Computed values

DFT-PBEsol predicts that VAlO3 (R32) (+1.5% biaxial strain in the (0001) plane, other dimensions held) has a mean nearest-neighbour distance of 1.937 Å, a shortest V–X distance (X in the first shell) of 1.979 Å and a first-shell V bond distance (max.) of 2.076 Å. rev-vdW-DF2 gives trigonal ordered ZrS₀.₅Te₁.₅ (No. 164) (on the lattice of Mo2STe3) a mean nearest-neighbour distance of 2.761 Å and an average distance from the Zr site to its 6 nearest neighbors of 2.798 Å. DFT-PBE gives an atomically thin sheet of iridium(IV) oxide a mean nearest-neighbour distance of 2.031 Å, a geometric thickness (center to center of the outermost atoms) of 1.805 Å, an a of 3.152 Å and an average distance from the Ir site to its 6 nearest neighbors of 2.031 Å. DFT-PBE predicts that cubic Ag₂AuIn (No. 225) (on the lattice of Pd2AuIn) has a mean nearest-neighbour distance of 2.816 Å and an average distance from the Ag site to its 8 nearest neighbors of 2.816 Å. DFT-PBEsol gives tetragonal rutile tin(IV) oxide (+1.6% biaxial strain in the (001) plane, other dimensions held) a mean nearest-neighbour distance of 2.084 Å, a shortest Sn–X distance (X in the first shell) of 2.084 Å and a first-shell Sn bond distance (max.) of 2.104 Å. DFT-PBE predicts that monoclinic Ga₂TiO₅ (No. 15) (+1.6% uniaxial strain along [010], other dimensions held) has a mean nearest-neighbour distance of 1.942 Å, a shortest O–X distance (X in the first shell) of 1.891 Å and a first-shell O bond distance (max.) of 2.149 Å. DFT-PBE gives CaPd2Si2 (I4/mmm) (on the lattice of YPd2Si2) a mean nearest-neighbour distance of 2.564 Å and an average distance from the Ca site to its 16 nearest neighbors of 3.206 Å. DFT (LDA) gives gallium(III) antimonide (-2.4% uniaxial strain along [001], other dimensions held) a mean nearest-neighbour distance of 2.602 Å, a shortest Ga–X distance (X in the first shell) of 2.602 Å and a first-shell Ga bond distance (max.) of 2.602 Å. DFT (LDA) gives tetragonal Cd₄GeS₃Te₂ (No. 107) (on the lattice of Cd4SnS3Te2) a mean nearest-neighbour distance of 2.618 Å and an average distance from the Ge site to its 5 nearest neighbors of 2.747 Å. DFT-r2SCAN gives tetragonal ditantalum boride (No. 140) (on the lattice of Mo2B) a mean nearest-neighbour distance of 2.382 Å and an average distance from the Ta site to its 15 nearest neighbors of 2.754 Å. DFT-PBE gives chalcopyrite copper aluminium disulphide (+4.5% uniaxial strain along [100], other dimensions held) a mean nearest-neighbour distance of 2.326 Å, a shortest Al–X distance (X in the first shell) of 2.310 Å and a first-shell Al bond distance (max.) of 2.311 Å. DFT-PBEsol predicts that monoclinic ordered In₀.₅Sc₀.₂₅Al₀.₂₅N (No. 6) (on the lattice of In2GaAlN4) has a mean nearest-neighbour distance of 1.971 Å and an average distance from the Sc site to its 4 nearest neighbors of 2.058 Å. DFT-PBEsol predicts that CdAg2Sn (Fm-3m) (on the lattice of ZnAg2Sn) has a mean nearest-neighbour distance of 2.873 Å and an average distance from the Cd site to its 8 nearest neighbors of 2.873 Å. DFT-PBE predicts that cubic VFeCoGe (No. 216) (-2.25% uniaxial strain along [111], other dimensions held) has a mean nearest-neighbour distance of 2.429 Å, a shortest Ge–X distance (X in the first shell) of 2.436 Å and a first-shell Ge bond distance (max.) of 2.489 Å. DFT-PBE predicts that an atomically thin sheet of diarsenic tritelluride has a mean nearest-neighbour distance of 2.732 Å, a geometric thickness (center to center of the outermost atoms) of 6.084 Å, an a of 4.046 Å, a b-axis lattice constant of 10.26 Å and an average first-shell bond length around the Te site of 2.798 Å. DFT-r2SCAN predicts that trigonal HfTiVN₃ (No. 156) (+1.6% biaxial strain in the (10-10) plane, other dimensions held) has a mean nearest-neighbour distance of 2.145 Å, a shortest V–X distance (X in the first shell) of 2.111 Å and a first-shell V bond distance (max.) of 2.179 Å. DFT-PBE predicts that cubic MnNiSb (No. 216) (on the lattice of MnPtSb) has a mean nearest-neighbour distance of 2.697 Å and an average distance from the Ni site to its 8 nearest neighbors of 2.697 Å. DFT (LDA) predicts that cubic Zn₄WO₇ (No. 216) has a mean nearest-neighbour distance of 1.907 Å. rev-vdW-DF2 predicts that trigonal WTaSe₃Te (No. 156) (+2.4% biaxial strain in the (0001) plane, other dimensions held) has a mean nearest-neighbour distance of 2.628 Å, a shortest Se–X distance (X in the first shell) of 2.578 Å and a first-shell Se bond distance (max.) of 2.623 Å. DFT-PBE gives CdZn2S3 (P3m1) (+2.4% biaxial strain in the (0001) plane, other dimensions held) a mean nearest-neighbour distance of 2.412 Å, a shortest S–X distance (X in the first shell) of 2.366 Å and a first-shell S bond distance (max.) of 2.582 Å. DFT-PBEsol gives rhombohedral Co₅Pd (No. 155) (-3% uniaxial strain along [1-100], other dimensions held) a mean nearest-neighbour distance of 2.427 Å, a shortest Co–X distance (X in the first shell) of 2.403 Å and a first-shell Co bond distance (max.) of 2.529 Å. rev-vdW-DF2 predicts that orthorhombic AuAlH₄ (No. 65) (on the lattice of AuGaH4) has a mean nearest-neighbour distance of 1.640 Å and an average distance from the Al site to its 2 nearest neighbors of 1.598 Å. DFT-PBEsol predicts that cubic CoTa₂ (No. 225) (on the lattice of CoCu2) has a mean nearest-neighbour distance of 2.353 Å and an average distance from the Ta site to its 4 nearest neighbors of 2.353 Å. DFT-PBEsol gives monoclinic VMoGe₄ (No. 11) (-3% uniaxial strain along [100], other dimensions held) a mean nearest-neighbour distance of 2.535 Å, a shortest V–X distance (X in the first shell) of 2.504 Å and a first-shell V bond distance (max.) of 2.860 Å. DFT-PBEsol gives tetragonal ordered Ba₀.₅Sr₀.₅HfO₃ (No. 123) (+2% uniaxial strain along [001], other dimensions held) a mean nearest-neighbour distance of 2.245 Å, a shortest Sr–X distance (X in the first shell) of 2.914 Å and a first-shell Sr bond distance (max.) of 2.923 Å. DFT-PBEsol predicts that W2MoSi6 (C222) (+3% biaxial strain in the (001) plane, other dimensions held) has a mean nearest-neighbour distance of 2.577 Å, a shortest W–X distance (X in the first shell) of 2.593 Å and a first-shell W bond distance (max.) of 2.741 Å. DFT-PBEsol gives monoclinic In₂Ga₃AlAs₆ (No. 8) (+2% uniaxial strain along [100], other dimensions held) a mean nearest-neighbour distance of 2.497 Å, a shortest As–X distance (X in the first shell) of 2.443 Å and a first-shell As bond distance (max.) of 2.654 Å. DFT-PBEsol gives hexagonal Fe₂Pb (No. 194) (on the lattice of Fe2Ge) a mean nearest-neighbour distance of 2.379 Å and an average distance from the Pb site to its 11 nearest neighbors of 2.526 Å. DFT-r2SCAN gives IrGe (Pnma) (+1% biaxial strain in the (001) plane, other dimensions held) a mean nearest-neighbour distance of 2.491 Å, a shortest Ir–X distance (X in the first shell) of 2.491 Å and a first-shell Ir bond distance (max.) of 3.213 Å. DFT-PBE predicts that IrV3O6 (R3m) (+3% biaxial strain in the (0001) plane, other dimensions held) has a mean nearest-neighbour distance of 1.794 Å, a shortest O–X distance (X in the first shell) of 1.722 Å and a first-shell O bond distance (max.) of 1.899 Å. DFT-PBE predicts that BaSrCu2O4 (Amm2) (+1.6% uniaxial strain along [100], other dimensions held) has a mean nearest-neighbour distance of 2.079 Å, a shortest Cu–X distance (X in the first shell) of 1.879 Å and a first-shell Cu bond distance (max.) of 2.067 Å. DFT-r2SCAN gives tetragonal In₂AlAs₃ (No. 119) (-3% uniaxial strain along [110], other dimensions held) a mean nearest-neighbour distance of 2.530 Å, a shortest Al–X distance (X in the first shell) of 2.462 Å and a first-shell Al bond distance (max.) of 2.462 Å.